First-principles data

## RuCp2 adsorbed on Ge(111), with one Cl on each top Ge atom, adsorbed as the whole molecule, 0.80 per square nanometre
r2SCAN+rVV10 results
remark: the gap nearly closes, so it's sensitive to the cell and method
minimum nonbonded Ru(ads)···Cl(surf) distance: 3.74 angstrom
largest change in Ru-C bond length on adsorption: 0.011 angstrom